DFT results

With r2SCAN+rVV10, we obtain for MnMgS₂ (#58) a site magnetic moment (max.) of 4.30 μ_B, a saturation magnetisation μ_0M_s of 0.00 T and a FM stabilisation energy against the most favourable competing order of -100 meV per magnetic atom.
With r2SCAN, we obtain for GaZn₂Ni₂Mn₅ (#12) a site magnetic moment (max.) of 3.77 μ_B, a saturation magnetisation μ_0M_s of 1.76 T, an absolute value of the spin polarization at EF of 6 % and a FM stabilisation energy against the most favourable competing order of 53 meV per magnetic atom.
Calculations on Ta₃HfB₄ (#6) with r2SCAN yield a formation enthalpy of -0.87 eV atom⁻¹.
Experiment gives CdSiAs2 (I-42d) a band gap of 1.55 eV (chalcopyrite, at Γ). With HSE06, we obtain for chalcopyrite CdSiAs2 (I-42d) a computed Eg (direct) of 1.43 eV.